r²SCAN run on Ta2As (Pnnm) finished: shear modulus G = 99.9 GPa, Young modulus = 259 GPa, Poisson's coefficient ν = 0.29, ρ = 14.2 g/cm³, inverse volume compressibility = 209 GPa, A_U = 0.23
r²SCAN run on AgMnPaS4 (Imma) finished: V/N = 22.7 Å3/atom
r²SCAN run on Y4Ru2Cu (R-3m) finished: number of 4d electrons per yttrium atom in filled states = 2.0, yttrium 4d band centre (filled states only, Fermi level at zero) = -1.83 eV, number of 4d electrons per ruthenium atom in filled states = 7.6, ruthenium 4d band centre (filled states only, Fermi level at zero) = -1.69 eV, number of 3d electrons per copper atom in filled states = 9.7, copper 3d band centre (filled states only, Fermi level at zero) = -3.27 eV
r²SCAN run on K2Li3GaO4 (P21/c) finished: electric field gradient V_zz at Ga = 3.04 ×10²¹ V/m², asymmetry parameter of the electric field gradient at Ga = 0.33, absolute value of the nuclear quadrupole coupling constant of gallium = 12.6 MHz, highest NQR transition frequency for Ga = 6.39 MHz
r²SCAN run on Sr7H12At2 (P-6) finished: electron effective mass m_n* (density of states) = 2.8 m0, N_C (300 K) = 1.2e+20 per cm³, energy distance from the lowest conduction band to the next = 0.14 eV, effective mass of holes = 2.1 m0, m*_DOS,h = 3.6 m0, effective density of states in the valence band at 300 K = 1.7e+20 per cm³
r2SCAN+rVV10 run on NaTl2F3 (Immm) finished: electron effective mass m* (in-plane) = 0.23 m0, electron effective mass m_n* (density of states) = 0.93 m0, N_C (300 K) = 2.2e+19 per cm³, energy distance from the lowest conduction band to the next = 0.71 eV, effective mass of holes = 0.59 m0, in-plane hole mass = 0.40 m0
r²SCAN run on IrIn6 (P4/mmm) finished: ⟨V_Bader⟩(Ir) = 25.0 Å3, ⟨V_Bader⟩(In) = 23.9 Å3
r²SCAN run on La6Ag2CN (P21/c) finished: nearest-neighbour bond length d(La–N) = 2.58 Å, nearest-neighbour bond length d(La–C) = 2.60 Å, nearest-neighbour bond length d(La–Ag) = 3.09 Å
r2SCAN+U run on Ba3Bi2MnO9 (P-3m1) finished: worst-axis ρ_0λ = 97.4 ×10⁻¹⁶ Ω m²
r2SCAN+rVV10 run on Li2Pu2Br7 (P-1) finished: Pu-projected spin moment magnitude from a calculation with spin-orbit coupling = 5.01 μB, net μ_spin (SOC) = 10.72 μB per formula unit
r²SCAN run on CeAg2UO2Se2 (P4mm) finished: magnetization = 0.30 T, Fermi-level spin polarization = 85 %
r²SCAN run on NiPt3Zn (C2/m) finished: nearest-neighbour bond length d(Pt–Zn) = 2.63 Å, nearest-neighbour bond length d(Ni–Pt) = 2.64 Å
r²SCAN run on YMg3Rh (P21/m) finished: number of 4d electrons per yttrium atom in filled states = 2.4, yttrium 4d band centre (filled states only, Fermi level at zero) = -1.94 eV, number of 4d electrons per rhodium atom in filled states = 8.7, rhodium 4d band centre (filled states only, Fermi level at zero) = -2.31 eV
r²SCAN run on BaCoPuS3 (Cmcm) finished: computed band gap = 0.00 eV
r²SCAN run on Li4InOsO6 (C2) finished: energy above hull (E_hull) = 21 meV per atom, energy of cohesion = 4.66 eV per atom, ρ = 6.05 g/cm³, E_form (SOC) = -1.834 eV per atom
r²SCAN run on Ca2IrCu3Sn4 (P-4m2) finished: Ca 3d partial density of states at the Fermi level per eV per Ca atom = 0.37, Ir 5d partial density of states at the Fermi level per eV per Ir atom = 0.95, Cu 3d partial density of states at the Fermi level per eV per Cu atom = 0.11, Sn 5s partial density of states at the Fermi level per eV per Sn atom = 0.065, Sn 5p partial density of states at the Fermi level per eV per Sn atom = 0.44
r²SCAN run on LiSr2RuO6 (P21/c) finished: electric field gradient V_zz at Li = 0.01 ×10²¹ V/m², electric field gradient V_zz at Sr = -1.70 ×10²¹ V/m², asymmetry parameter of the electric field gradient at Sr = 0.01, absolute value of the nuclear quadrupole coupling constant of strontium = 12.5 MHz, highest NQR transition frequency for Sr = 2.09 MHz, electric field gradient V_zz at Ru = -0.41 ×10²¹ V/m²
r²SCAN run on Y3MgZn2 (P4/mmm) finished: logarithmic volume derivative of the magnetic moment = -1.50, inverse volume compressibility = 54.9 GPa
r2SCAN+rVV10 run on RbNaMg2As2 (P4mm) finished: energy above hull (E_hull) = 32 meV per atom, energy of cohesion = 2.73 eV per atom, ρ = 3.22 g/cm³
r²SCAN run on IrP3O9 (P-1) finished: hole effective mass along [011] = 1.6 m0
r²SCAN run on Ta2Co2InSb (I-42d) finished: mean atoms-in-molecules (AIM) charge on Ta = 1.20 e, mean atoms-in-molecules (AIM) charge on Co = -1.03 e, mean atoms-in-molecules (AIM) charge on In = -0.06 e, mean atoms-in-molecules (AIM) charge on Sb = -0.27 e
r²SCAN run on LaAg2Al10 (Fmmm) finished: real permittivity ε′ at 633 nm = -26, imaginary part of the dielectric function at 633 nm = 27
r²SCAN run on SrCu5As2 (Immm) finished: worst-axis ρ_0λ = 20.7 ×10⁻¹⁶ Ω m²
r2SCAN+rVV10 run on Bi2Cu2ScO4S2 (I4/mmm) finished: electric field gradient V_zz at Bi = -29.5 ×10²¹ V/m², asymmetry parameter of the electric field gradient at Bi = 0.00, absolute value of the nuclear quadrupole coupling constant of bismuth = 301 MHz, highest NQR transition frequency for Bi = 50.2 MHz, electric field gradient V_zz at Cu = 2.87 ×10²¹ V/m², asymmetry parameter of the electric field gradient at Cu = 0.00